Calculated properties

Ni$_{2}$PdIn (P4/mmm, #123), lattice parameters set to Ni$_{2}$AuIn values / OFR2 / density of states within about 0.2 eV of the Fermi level 0.908 states/eV per atom / spin polarisation near the Fermi level -51.15 % / largest spin moment on one atom 0.305 μB
Pd$_{2}$AgZn (P4/mmm, #123) / WC / density of states within about 0.2 eV of the Fermi level 0.249 states/eV per atom / mean Fermi velocity 9.146 10⁵ m/s
ScRhZn$_{2}$ (I4/mmm, #139), lattice parameters set to ScRhCu$_{2}$ values / WC / density of states within about 0.2 eV of the Fermi level 0.266 states/eV per atom / mean Fermi velocity 7.635 10⁵ m/s
AuPt (Pmmn, #59) / HSE / density of states within about 0.2 eV of the Fermi level 0.554 states/eV per atom / mean Fermi velocity 5.516 10⁵ m/s
BaPt$_{4}$Cd (F$\bar{4}$3m, #216), (001) plane strained biaxially by +1% / r²SCAN / density of states within about 0.2 eV of the Fermi level 0.707 states/eV per atom / energy relative to the unstrained cell 2.001 meV/atom / mean in-plane stress, positive in tension 1.620 GPa
BaMgGa$_{3}$ (I$\bar{4}$m2, #119) / GGA-PBEsol / density of states within about 0.2 eV of the Fermi level 0.353 states/eV per atom / shear modulus (Hill average) 32.30 GPa / Young's modulus (Hill average) 78.98 GPa / elastic constant C11 76.33 GPa / elastic constant C12 34.51 GPa / elastic constant C13 31.98 GPa
NbNiCuAl (F$\bar{4}$3m, #216), lattice parameters set to ZrNiCuAl values / mBEEF / density of states within about 0.2 eV of the Fermi level 0.527 states/eV per atom / mean Fermi velocity 3.874 10⁵ m/s / largest spin moment on one atom 0.001 μB
LiCaRuGa$_{3}$ (R3m, #160), (0001) plane strained biaxially by +1.5% / LDA / density of states within about 0.2 eV of the Fermi level 0.645 states/eV per atom